Calculated properties

hexagonal Ga3 Mn1 Y2 (P6₃/mmc, No. 194) by DFT-PBEsol -> magnetic moment per atom 0.38 μB/atom
monoclinic Bi1 O6 Pb2 Ru1 (001) (P2₁/c, No. 14), 4.2 Å thick by DFT-PBEsol (remark: not the ground state) -> magnetic moment per atom 0.10 μB/atom
MnAu6Ag2 (C2/m) by r2SCAN+rVV10 -> magnetic moment per atom 0.51 μB/atom
Zr5RuFe4 (P4/mmm) by DFT-PBEsol -> magnetic moment per atom 0.01 μB/atom